| Compound | Space group | Functional | Result |
|---|---|---|---|
| Rb2Sn3O7 | P-1 | r2SCAN meta-GGA | mass density 5.17 g cm⁻³; energy above the convex hull of competing phases 23 meV per atom; cohesion energy 4.42 eV/atom |
| Ca2TiO4 | I4/mmm | r2SCAN meta-GGA | mass density 3.69 g cm⁻³; energy above the convex hull of competing phases 44 meV per atom; cohesion energy 6.22 eV/atom |
| ScSbTe3 | Pnma | r2SCAN+rVV10 | mass density 5.62 g cm⁻³; energy above the convex hull of competing phases 24 meV per atom; cohesion energy 3.67 eV/atom |
| Sc8ZrN6 | R-3 | r2SCAN meta-GGA | mass density 4.16 g cm⁻³; energy above the convex hull of competing phases 30 meV per atom; cohesion energy 6.18 eV/atom; D(E_F) 0.33 per eV per atom |